Computed values

| Crystal | Symmetry | Method | Result |
|---|---|---|---|
| InCr2BS6 | P2_1/m, #11 | r2SCAN+rVV10 | calculated VBM–CBM gap 0.91 eV |
| Er2LuC2 | I4_1/amd, #141 | r2SCAN meta-GGA | volumetric mass density 9.12 g/cm3; formation energy ΔE_cp relative to the most competing phases 57 meV atom⁻¹; N(E_F) 0.37 per eV per atom |